Computed values

| formula | case | theory | remark | 0 K thermochemical limit for the reaction [eV] |
|---|---|---|---|---|
| the gas-phase ion-pair formation e⁻ + SeO2F2 → SeO2F⁺ (rearranged) + F⁻ + e⁻ | - | CCSD(T)//ωB97X-D3(BJ) | not checked against measurements | 10.93 |
| gas-phase dissociative electron attachment e⁻ + Ru(acac)(CO) → Ru(acac)⁻ + CO | acac: acetylacetonato | r2SCAN-D4//ωB97X-D3(BJ) | not checked against measurements | 2.10 |